According to ωB97X-D3(BJ), the gas-phase protolysis Ti(N(CH3)2)2Cl2 + N2H4 → Ti(N(CH3)2)(NH2NH)Cl2 + HN(CH3)2 has a Ti–N interatomic distance for the bond that reacts in the first reactant of 1.84 Å, a Mayer's bond order for the reacting titanium-nitrogen bond in the first-listed reactant of 1.15, a Hirshfeld stockholder charge of the first reactant's titanium atom of 0.45 e, a d(H–N) of the reacting bond in the second reactant of 1.02 Å and a Mayer bond order (MBO) of the reactive H–N bond in the second reactant of 0.99.